Calculated properties

Q: What does DFT (r2SCAN) give for manganese hydride (MnH2) in I4/mmm (P = 15 GPa) (remark: not the ground state)?
A: The net magnetic moment μ is 0.00 Bohr magnetons per atom.

Task: estimate the DFT (PBEsol) result for Sc2V2AsP3O16 in Cm (FM ordering).
Answer: net magnetic moment μ 0.17 Bohr magnetons per atom

Task: estimate the hybrid DFT (HSE06) result for CoPtPdCu intermetallic in F-43m.
Answer: net magnetic moment μ 0.65 Bohr magnetons per atom

Task: estimate the DFT (r2SCAN) result for V3Re2Al intermetallic in P4/mmm.
Answer: net magnetic moment μ 0.31 Bohr magnetons per atom